Computed values

| Compound | Space group | Case | Theory | Remark | Surface energy [J/m2] |
|---|---|---|---|---|---|
| Mg2YCu2Ge2(11-20) surface | R-3m | 6.3-Å-thick slab | r2SCAN | doubtful: the cells may differ in a second way, such as a distortion that only some of them made, so their differences needn't come from the stated change | 1.18 |